Calculated properties

According to WC, the (0 1 0) facet of orthorhombic SnS [#62] (8.0 Å thin film) (remark: doubtful: it includes the strain energy of another functional's geometry) has an E<sub>surf</sub> of 0.42 J/m^2.
According to PET-OMAD-S (machine-learned potential), the (0 1 0) facet of orthorhombic PdPtSi<sub>2</sub> [#31] (16.6 Å thin film) has an E<sub>surf</sub> of 1.65 J/m^2.
At the PBEsol level, the (11-20) facet of trigonal AlCuNi [#156] (4.0 Å thin film) shows an E<sub>surf</sub> of 1.93 J/m^2.
According to EAM (force field), the (0 1 0) facet of monoclinic CuCoTi<sub>2</sub> [#11] (9.0 Å thin film) has an E<sub>surf</sub> of 1.78 J/m^2.